formula & system & method & remark & result \\
\hline
polar orthorhombic (Pca21) ZrO$_2$ with Mn on 9.38% of the cation sites and compensating vacancies on 4.69% of the O sites & mechanically free, single Zr$_{29}$Mn$_3$O$_{61}$ SQS, monodomain, long axis as 1, polarization as 3, sign of P taken from the fluorite reference & DFT (LDA) & not checked against measurements; a more distorted form of the stress-free polar phase is lower & elastic constant C44 56 GPa; elastic constant C55 68 GPa; elastic constant C66 82 GPa \\
a-InGaZnO$_4$ (cooling rate 3 K/ps) & O atom (bonded to 1 In, 1 Ga and 1 Zn; 3.64 Å from the defect) at interstitial H (charge +1; as a hydroxyl; nearest metals Ga at 2.3 Å, Ga at 2.4 Å, In at 2.6 Å, Ga at 3.0 Å and Ga at 3.0 Å) & DFT (r2SCAN) & not checked against measurements; a learned potential made the glass; without the cell's charged background, about 0.2 eV higher per unit of positive charge; with the core hole its sign may differ & initial-state O 1s binding-energy shift (relative to its element's mean in the defect-free film) -0.17 eV; initial-state O 1s binding-energy shift (relative to the same atom without the defect) 0.07 eV \\